According to r²SCAN, Ga2SiO4F2 in Pnma has an rms displacement of O along the a axis at 298 K of 0.068 Å, a b-axis RMS displacement of O at 298 K of 0.065 Å, an rms displacement of O along c at 298 K of 0.070 Å, an rms displacement of F along the a axis at 298 K of 0.094 Å, a b-axis RMS displacement of F at 298 K of 0.085 Å and an rms displacement of F along c at 298 K of 0.088 Å. At the HSE06+SOC level, YAsTe in Pnma shows a 300 K intrinsic carrier concentration of 2.3e+20 per cm³, a 600 K intrinsic carrier concentration of 2.8e+20 per cm³ and a 900 K intrinsic carrier concentration of 3.5e+20 per cm³. According to r²SCAN, BiRhSbO6 in P-31c (remark: has imaginary modes; may be too low, without LO-TO splitting) has a phonon cutoff frequency of 644 1/cm. According to r²SCAN, CuFe2Rh3S8 in R3m (at 300 K) has a cutoff frequency for 50% of the phonon heat transport in 100 nm grains of 68 1/cm and a cutoff frequency for 90% of the phonon heat transport in 100 nm grains of 137 1/cm. At the r2SCAN+SOC level, mobile holes (h⁺) in Mg3Ta2O8 in C2/c shows a thermopower at 300 K for a doping level of 1e+18 cm⁻³ of 731 uV/K, a thermopower at 300 K for a doping level of 1e+19 cm⁻³ of 533 uV/K, a thermopower at 300 K for a doping level of 1e+20 cm⁻³ of 336 uV/K and a thermopower at 300 K for a doping level of 1e+21 cm⁻³ of 153 uV/K. According to r2SCAN+SOC, Tl2HgSiSe4 in I-42m (remark: The undoped crystal's own electrons and holes change the coefficient by 10 μV/K or more up to 10¹⁸ per cm³ at 900 K, and the second set's often at heavier doping and lower temperature too. Those values hang on the gap, and on giving electrons and holes the same relaxation time. r2SCAN usually makes a gap too narrow. HSE06 gives these bands a gap of 1.10 eV) has an a-axis electrical conductivity per relaxation time σ/τ of the undoped material at 600 K of 0.00071 ×10¹⁸ per Ω m s, an a-axis electrical conductivity per relaxation time σ/τ of the undoped material at 900 K of 0.023 ×10¹⁸ per Ω m s, an undoped electrical conductivity over relaxation time along the c axis at 600 K of 0.00085 ×10¹⁸ per Ω m s and an undoped electrical conductivity over relaxation time along the c axis at 900 K of 0.033 ×10¹⁸ per Ω m s. At the HSE06+SOC level, electrons in Ba2CaSnTe4 in P2/m shows a thermopower at 600 K for a doping level of 1e+18 cm⁻³ of -587 uV/K, a thermopower at 600 K for a doping level of 1e+19 cm⁻³ of -390 uV/K, a thermopower at 600 K for a doping level of 1e+20 cm⁻³ of -203 uV/K and a thermopower at 600 K for a doping level of 1e+21 cm⁻³ of -71 uV/K. At the r2SCAN+rVV10 level, CdSnSbP in I212121 shows an average phonon frequency ⟨ω⟩ of 153 1/cm, a θD (from mean phonon frequency) of 293 K, a largest phonon band gap of 43 1/cm, a vibrational zero-point energy of 28.4 meV/atom and a specific heat capacity at constant volume cV (T = 298 K) of 0.245 J/(g K). According to r2SCAN+SOC, CuCoSnS4 in Imma (remark: The undoped crystal's own electrons and holes change the coefficient by 10 μV/K or more up to 10¹⁹ per cm³ at 600 K and up to 10²⁰ at 900 K, and the second set's often at heavier doping and lower temperature too. Those values, of which some even have their sign reversed, hang on the gap, and on giving electrons and holes the same relaxation time. r2SCAN usually makes a gap too narrow) has an a-axis electrical conductivity per relaxation time σ/τ of the undoped material at 300 K of 9.1e-05 ×10¹⁸ per Ω m s, an a-axis electrical conductivity per relaxation time σ/τ of the undoped material at 600 K of 0.062 ×10¹⁸ per Ω m s, an a-axis electrical conductivity per relaxation time σ/τ of the undoped material at 900 K of 0.72 ×10¹⁸ per Ω m s, a relaxation-time-normalized electrical conductivity of the undoped crystal parallel to the b axis at 300 K of 0.00010 ×10¹⁸ per Ω m s, a relaxation-time-normalized electrical conductivity of the undoped crystal parallel to the b axis at 600 K of 0.075 ×10¹⁸ per Ω m s and a relaxation-time-normalized electrical conductivity of the undoped crystal parallel to the b axis at 900 K of 0.87 ×10¹⁸ per Ω m s. At the r²SCAN level, TaNbO2N2 in C2/m shows a specific heat capacity at constant volume cV (T = 298 K) of 0.333 J/(g K). At the r²SCAN level, CdZnSeS in R3m shows a maximum longitudinal piezoelectric stress coefficient of 0.13 C/m², a piezoelectric coefficient d33 maximized over crystal orientation of 2.0 pC/N, a largest shear component of the piezoelectric strain tensor of 4.8 pC/N, an absolute value of the hydrostatic piezoelectric charge coefficient of 0.1 pC/N, a maximum longitudinal piezoelectric voltage coefficient g33* of 21.9 mV m/N and a max. thickness-mode k² of 0.2 %. According to HSE06+SOC, mobile holes (h⁺) in CuAu-ordered CuInTe2 has a highest power factor normalised by the relaxation time at 600 K with a Seebeck coefficient of magnitude no less than 100 microvolts per K of 15 ×10¹⁰ W/(m K² s) and a highest power factor normalised by the relaxation time at 900 K with a Seebeck coefficient of magnitude no less than 100 microvolts per K of 32 ×10¹⁰ W/(m K² s).